Y4AlS3 (I4/mmm), on the lattice of Y4InS3 by vdW-DF3-opt1 → calculated band gap E_g 0.00 eV
Bi2RuAlO6 (R-3), +1.5% biaxial strain in the (0001) plane, other dimensions held by HSEsol → calculated band gap E_g 0.00 eV
K2PbCd2Te4 (C2/m), -1% uniaxial strain along [100] by hybrid DFT (HSE06) → calculated band gap E_g 1.80 eV
In2ScB2N5 (R3m), on the lattice of In2GaB2N5 by DFT (r2SCAN) → calculated band gap E_g 1.45 eV
CrB-type LaGa by hybrid DFT (HSE06) → calculated band gap E_g 0.00 eV
ScCr4C4 (I4/m) by MS2 → calculated band gap E_g 0.00 eV
WNiCoCu (F-43m), on the lattice of WRhCoCu by PBEsol+SOC → calculated band gap E_g 0.00 eV
CdHg3STe3 (Pmm2), on the lattice of ZnHg3STe3 by HSE12s → calculated band gap E_g 0.40 eV
CsVN2 (Fd-3m) by hybrid DFT (HSE06) → calculated band gap E_g 1.26 eV
La2Bi2O4I3Br (I4mm) by HSE06+D3 → calculated band gap E_g 2.70 eV
VZr4S6Se4 (P3m1) by r²SCAN+rVV10 → calculated band gap E_g 0.00 eV
La2Ir3CuTl4 (P-4m2) by hybrid DFT (HSE06) → calculated band gap E_g 0.00 eV
La3AsS3 (P21/m), +1.6% uniaxial strain along [001], other dimensions held by hybrid DFT (HSE06) → calculated band gap E_g 0.85 eV
La2RhCuB2N2 (P-4m2) by DFT (r2SCAN) → calculated band gap E_g 0.00 eV
C5H7N11O6 (P-1) by DD-PBE0 → calculated band gap E_g 4.53 eV
RbCrTeO6 (P312), at 5 GPa by LAK → calculated band gap E_g 0.84 eV